Calculated properties

compound, system, theory, remark, ⁶⁷Zn isotropic hyperfine interaction A_iso [MHz], axial component (A∥ − A_iso)/2 of the ⁶⁷Zn hyperfine tensor [MHz]
wurtzite zinc(II) oxide, "Cr at the Zn position (CrZn), charge +1, spin 3/2, about Cs symmetry, nucleus: Zn with 4 O at 1.96 to 2.04 Å, 3.28 Å from the atom with the most spin, mean of 3 alike", hybrid DFT (HSE06), the isotropic part lacks core polarization, 2.20, 0.18